Simulation summary

- wurtzite ZnO [P63mc], Li on Zn's site next to a vacancy of O, charge -1, atom: O with 1 Li at 1.90 Å and 3 Zn at 1.93 to 1.94 Å, 1.9 Å from the defect: PBEsol ΔSCF on r²SCAN geometries (remark: such values missed their lab check) O 1s core-level shift (CLS) referenced to the ideal bulk crystal -0.87 eV
- layered hexagonal AlN alloyed with Mg and Ta (25% and 12.5% of the cation sublattice, respectively), flat layers imposed, stress-free, Al30Mg12Ta6N48 SQS supercell, one configuration: LDA (remark: not checked against measurements) lattice constant a 3.386 Å, c 4.186 Å
- GaMe3 adsorbed on GaN(0001), with OH on three in four of the top Ga atoms and H2O on the rest, coverage 0.95 per nm², intact: HSE06-D3//r²SCAN+rVV10 (remark: not checked against measurements; the slab has an unscreened polarization field; the surface is metastable, as it has a lower form; a bond of the surface opens) adsorption energy, defined as E(adsorbate/surface) − E(surface) − E(free adsorbate) -0.87 eV
- germanium (Ge) [Fd-3m], perfect 0° (screw) dislocation, Burgers vector 1/2⟨110⟩, line along ⟨110⟩, core structure: glide set, reconstructed with a double period, dipole array with cores 20 Å apart: r²SCAN (remark: this method missed its lab check; the lowest core is split in two, so its energy depends on the cell) E_core − E_core(lowest structure in r2SCAN) 0.057 eV/Å
- aqueous half-reaction [RuF(H2O)5]³⁺ + e⁻ ⇌ [RuF(H2O)5]²⁺: r²SCAN-D4/SMD//B3LYP-D4 with no outer waters and a literature proton hydration energy (remark: the same calculation in ωB97M-V/SMD missed its lab check; the method's mean absolute error on like measurements is 0.26 V) standard reduction potential on the SHE scale 1.86 V
- rutile germanium(IV) oxide [P42/mnm], Cl at an interstitial site, in the lowest-energy configuration along its migration path: HSE06 (remark: a rival form or path lies close; not checked against measurements) relaxation volume ΔV_rel of the +1 charge state, Fermi energy at the valence band edge 22.6 Å^3, relaxation volume in charge state +1 with the Fermi level at the conduction band minimum 31.0 Å^3
- Ta-substituted PtSi(011) (Si-terminated, one Si → Ta, site depth 3.1 Å), indices refer to a cell with b < a < c: rev-vdW-DF2 (remark: this method missed its lab check on pure metals) substitutional energy of Ta at the Si site (μ_Ta and μ_Si from the pure solids) 1.54 eV, seg. energy (ref. like site at depth 5.1 Å, negative favors this site) -0.33 eV
- gas-phase reaction In(iPr-amd)3 → In(iPr-amd)2 + iPr-amd, iPr-amd: N,N'-diisopropylacetamidinato: PBE0-D3(BJ) shortest In-N distance to the leaving ligand in the reactant 2.250 Å, longest In-N(leaving ligand) distance in the reactant geometry 2.266 Å, total bond order to the leaving ligand (Wiberg-Mayer analysis) 0.86, QTAIM charge of the leaving ligand in the reactant -0.60 e, electronic dissociation energy to frozen fragments 375 kJ mol⁻¹
- gas-phase reaction WCl4 + NH3 → WCl3(NH2) + HCl: r²SCAN-D4//PBE0-D3(BJ) (remark: not checked against measurements; the saddle lies below the separated products; the barrier from the reactants' complex may be much higher) single-step enthalpy barrier at 298 K from separated reactants 45.1 kJ mol⁻¹
- gaseous NbO2F, name: fluorodioxoniobium: ωB97M-V//ωB97X-D3(BJ) proportion of Nb 4d character in the extra electron's orbital in the optimised anion structure 47 %, proportion of Nb 5s character in the extra electron's orbital in the optimised anion structure 34 %, proportion of O 2p character in the extra electron's orbital in the optimised anion structure 8 %, weight of the relaxed anion's excess-electron orbital outside the span of the occupied free-atom shells 10 %, rms radius of the anion orbital holding the extra electron after geometry relaxation 1.7 Å
- aqueous cleavage of the Si-N bond of Si(NH2)3-N(SiH3)2 (a cluster model of silicon nitride) by HO2⁻ (keeping its O-O bond), 3 extra explicit H2O, [etchant] = 1 M, associative pathway: ωB97M-V/C-PCM//B3LYP-D4 (remark: this method missed its lab check; ωB97M-V's Si-N barriers are far below those from measured etch rates) Gibbs free energy of activation ΔG‡ at 25 °C for the greatest climb from the reactants or any previously reached minimum 75.6 kJ mol⁻¹, decadic logarithm of the Eyring–Polanyi rate per bond in s⁻¹ at 25 °C with etchant at 1 mol dm⁻³ -0.5
- dissociation step *CHCHC(O)CHCHCCH → *CHCHC(O)CHCHC + *CH on the (110) facet of Mo: harmonic transition-state theory on optB88-vdW//rev-vdW-DF2 (remark: the same calculation in rev-vdW-DF2 missed its lab check on barriers) log10 of the forward rate constant in s⁻¹ at 200 °C 6.1, log10 of the forward rate constant in s⁻¹ at 300 °C 7.3, log10 of the forward rate constant in s⁻¹ at 400 °C 8.2, log10 of the reverse rate constant in s⁻¹ at 300 °C, per site at unit coverages 2.1